DFT results

HSE run on cubic AlAs finished: calculated min. direct gap = 2.85 eV, calculated energy gap including spin-orbit interaction = 1.99 eV, crystal density = 3.69 g cm⁻³, E_compound − E_competing phases = -615 meV/atom; vs experiment: smallest direct gap = 2.95 eV (cubic), band gap = 2.15 eV (zinc blende, 300 K, indirect), density = 3.79 g/cm³ (298 K)
Boltzmann equation in r²SCAN run on SnO₂ [Pbca, #61], temperature: 300 finished: average lattice thermal conductivity at 300 K (r2SCAN) = 19.35 W m⁻¹ K⁻¹, r2SCAN BTE phonon thermal conductivity κph in the direction of poorest heat conduction at 300 K = 17.99 W m⁻¹ K⁻¹, max-to-min anisotropy ratio of the phonon thermal conductivity at 300 K from r²SCAN BTE calculations = 1.12, mean relative phonon linewidth at 300 K (r2SCAN) = 0.8 %, proportion of κL due to wave-like phonon tunnelling at 300 K (Boltzmann equation, r2SCAN) = 2.00 %; vs experiment: SnO2 (P42/mnm): thermal conductivity = 0.295 W/(cm K) (ceramic, 314.6 K, 98 wt% SnO2, bulk density 6.62 g/cm3)